Computed values

CsAuSe2S (space group C2/c), (001) surface, 7.0 Å film
functional: LDA
calculated E_gap: 1.6 eV